DFT results

We ran DFT-r2SCAN on Y7Au2Se2 in #44 and found that its electrons per atom (filled shells, Y 4d) is 2.1, its band centre from the Fermi level (filled shells, Y 4d) is -1.99 eV, its electrons per atom (filled shells, Au 5d) is 9.5, its band centre from the Fermi level (filled shells, Au 5d) is -5.27 eV, its electrons per atom (filled shells, Se 4p) is 4.7 and its band centre from the Fermi level (filled shells, Se 4p) is -4.80 eV.
When HfFeGa2 in #62 is calculated with DFT-r2SCAN, the electrons per atom (filled shells, Hf 5d) is 3.1, the band centre from the Fermi level (filled shells, Hf 5d) is -2.30 eV, the electrons per atom (filled shells, Fe 3d) is 6.8, the band centre from the Fermi level (filled shells, Fe 3d) is -2.36 eV, the electrons per atom (filled shells, Ga 4s) is 1.1 and the band centre from the Fermi level (filled shells, Ga 4s) is -6.86 eV.
When TiVO4 in #8 is calculated with r²SCAN+U, the electrons per atom (filled shells, Ti 3d) is 1.9, the band centre from the valence band top (filled shells, Ti 3d) is -4.71 eV, the electrons per atom (filled shells, V 3d) is 2.9, the band centre from the valence band top (filled shells, V 3d) is -3.81 eV, the electrons per atom (filled shells, O 2p) is 4.9 and the band centre from the valence band top (filled shells, O 2p) is -3.98 eV.
When Ti6ZnBi in Pm-3 is calculated with DFT-r2SCAN, the electrons per atom (filled shells, Bi 6p) is 3.8 and the band centre from the Fermi level (filled shells, Bi 6p) is -4.08 eV.
We ran r²SCAN+rVV10 on C12H12CdN4O5S in #2 and found that its electrons per atom (filled shells, Cd 4d) is 10, its band centre from the valence band top (filled shells, Cd 4d) is -6.21 eV, its electrons per atom (filled shells, C 2p) is 2.6, its band centre from the valence band top (filled shells, C 2p) is -4.78 eV, its electrons per atom (filled shells, O 2p) is 4.8 and its band centre from the valence band top (filled shells, O 2p) is -3.26 eV.
When Ca2CoNbO6 in #11 is calculated with r²SCAN+U, the electrons per atom (filled shells, Co 3d) is 6.8, the band centre from the valence band top (filled shells, Co 3d) is -4.62 eV, the electrons per atom (filled shells, Nb 4d) is 2.6, the band centre from the valence band top (filled shells, Nb 4d) is -3.98 eV, the electrons per atom (filled shells, O 2p) is 5.1 and the band centre from the valence band top (filled shells, O 2p) is -2.32 eV.
We ran DFT-r2SCAN on NaRa4Sb3O12 in Im-3m and found that its electrons per atom (filled shells, Sb 5s) is 0.7, its band centre from the valence band top (filled shells, Sb 5s) is -7.57 eV, its electrons per atom (filled shells, Sb 5p) is 1.1, its band centre from the valence band top (filled shells, Sb 5p) is -4.22 eV, its electrons per atom (filled shells, O 2p) is 5.2 and its band centre from the valence band top (filled shells, O 2p) is -1.62 eV.
We ran r²SCAN+rVV10 on TlPbGeTe3 in #11 and found that its electrons per atom (filled shells, Tl 6s) is 1.9, its band centre from the Fermi level (filled shells, Tl 6s) is -5.35 eV, its electrons per atom (filled shells, Tl 6p) is 1.1, its electrons per atom (filled shells, Pb 6s) is 1.9, its band centre from the Fermi level (filled shells, Pb 6s) is -7.78 eV and its electrons per atom (filled shells, Pb 6p) is 1.8.
We ran r²SCAN+U+rVV10 on KCu2CrCl8 in P-1 and found that its electrons per atom (filled shells, K 3p) is 6.0, its band centre from the valence band top (filled shells, K 3p) is -11.87 eV, its electrons per atom (filled shells, Cu 3d) is 9.3, its band centre from the valence band top (filled shells, Cu 3d) is -3.42 eV, its electrons per atom (filled shells, Cr 3d) is 4.5 and its band centre from the valence band top (filled shells, Cr 3d) is -2.02 eV.
When Hf4TiIn in #12 is calculated with DFT-r2SCAN, the electrons per atom (filled shells, In 5p) is 2.5 and the band centre from the Fermi level (filled shells, In 5p) is -2.68 eV.
When K4H3F in #221 is calculated with DFT-r2SCAN, the electrons per atom (filled shells, K 3p) is 6.0, the band centre from the valence band top (filled shells, K 3p) is -12.80 eV, the electrons per atom (filled shells, H 1s) is 1.6, the band centre from the valence band top (filled shells, H 1s) is -0.40 eV, the electrons per atom (filled shells, F 2p) is 5.8 and the band centre from the valence band top (filled shells, F 2p) is -2.97 eV.
When Zr2MnRu in #225 is calculated with DFT-r2SCAN, the electrons per atom (filled shells, Zr 4d) is 3.1, the band centre from the Fermi level (filled shells, Zr 4d) is -2.32 eV, the electrons per atom (filled shells, Mn 3d) is 5.7, the band centre from the Fermi level (filled shells, Mn 3d) is -2.70 eV, the electrons per atom (filled shells, Ru 4d) is 7.4 and the band centre from the Fermi level (filled shells, Ru 4d) is -2.60 eV.
We ran DFT-r2SCAN on KThP3O10 in #19 and found that its electrons per atom (filled shells, P 3p) is 1.1, its band centre from the valence band top (filled shells, P 3p) is -5.24 eV, its electrons per atom (filled shells, O 2p) is 4.9 and its band centre from the valence band top (filled shells, O 2p) is -2.71 eV.
When Cu3Mn3Te8 in #166 is calculated with DFT-r2SCAN, the electrons per atom (filled shells, Te 5p) is 4.5 and the band centre from the Fermi level (filled shells, Te 5p) is -3.02 eV.
We ran r²SCAN+U on FrFeF3 in #12 and found that its electrons per atom (filled shells, Fe 3d) is 6.1, its band centre from the valence band top (filled shells, Fe 3d) is -3.55 eV, its electrons per atom (filled shells, F 2p) is 5.8 and its band centre from the valence band top (filled shells, F 2p) is -4.80 eV.
When Ti2PdCuGa2 in P-6m2 is calculated with DFT-r2SCAN, the electrons per atom (filled shells, Ga 4s) is 1.2, the band centre from the Fermi level (filled shells, Ga 4s) is -7.00 eV, the electrons per atom (filled shells, Ga 4p) is 2.7 and the band centre from the Fermi level (filled shells, Ga 4p) is -3.00 eV.
When Zr3NbN3 in #63 is calculated with DFT-r2SCAN, the electrons per atom (filled shells, Zr 4d) is 2.6, the band centre from the Fermi level (filled shells, Zr 4d) is -3.45 eV, the electrons per atom (filled shells, Nb 4d) is 3.8, the band centre from the Fermi level (filled shells, Nb 4d) is -2.40 eV, the electrons per atom (filled shells, N 2p) is 4.1 and the band centre from the Fermi level (filled shells, N 2p) is -5.23 eV.
When C6H6Br2Cl2CuN4 in #14 is calculated with r²SCAN+rVV10, the electrons per atom (filled shells, Cu 3d) is 9.3, the band centre from the valence band top (filled shells, Cu 3d) is -2.18 eV, the electrons per atom (filled shells, C 2p) is 2.7, the band centre from the valence band top (filled shells, C 2p) is -5.13 eV, the electrons per atom (filled shells, N 2p) is 3.3 and the band centre from the valence band top (filled shells, N 2p) is -5.75 eV.
We ran DFT-r2SCAN on Ra2GaHP4O14 in #2 and found that its electrons per atom (filled shells, Ga 4s) is 0.5, its band centre from the valence band top (filled shells, Ga 4s) is -7.30 eV, its electrons per atom (filled shells, Ga 4p) is 0.8, its band centre from the valence band top (filled shells, Ga 4p) is -5.25 eV, its electrons per atom (filled shells, H 1s) is 0.4 and its band centre from the valence band top (filled shells, H 1s) is -8.05 eV.
When CaFe2Ti2(PO4)6 in R3 is calculated with r²SCAN+U, the electrons per atom (filled shells, O 2p) is 5.0 and the band centre from the valence band top (filled shells, O 2p) is -2.84 eV.
We ran DFT-r2SCAN on LaIrPtIn5 in Imm2 and found that its electrons per atom (filled shells, Pt 5d) is 9.0, its band centre from the Fermi level (filled shells, Pt 5d) is -3.47 eV, its electrons per atom (filled shells, In 5s) is 1.0, its band centre from the Fermi level (filled shells, In 5s) is -6.03 eV, its electrons per atom (filled shells, In 5p) is 2.0 and its band centre from the Fermi level (filled shells, In 5p) is -3.56 eV.
When Hf2PdAl in #129 is calculated with DFT-r2SCAN, the electrons per atom (filled shells, Hf 5d) is 3.0, the band centre from the Fermi level (filled shells, Hf 5d) is -1.89 eV, the electrons per atom (filled shells, Pd 4d) is 9.2, the band centre from the Fermi level (filled shells, Pd 4d) is -3.85 eV, the electrons per atom (filled shells, Al 3p) is 2.4 and the band centre from the Fermi level (filled shells, Al 3p) is -2.79 eV.
We ran DFT-r2SCAN on Zr5Pd in #123 and found that its electrons per atom (filled shells, Zr 4d) is 3.1, its band centre from the Fermi level (filled shells, Zr 4d) is -1.47 eV, its electrons per atom (filled shells, Pd 4d) is 9.2 and its band centre from the Fermi level (filled shells, Pd 4d) is -3.85 eV.
We ran DFT-r2SCAN on Pd6Ge2As in #189 and found that its electrons per atom (filled shells, Pd 4d) is 9.3, its band centre from the Fermi level (filled shells, Pd 4d) is -3.66 eV, its electrons per atom (filled shells, Ge 4s) is 1.4, its band centre from the Fermi level (filled shells, Ge 4s) is -9.62 eV, its electrons per atom (filled shells, Ge 4p) is 2.7 and its band centre from the Fermi level (filled shells, Ge 4p) is -4.44 eV.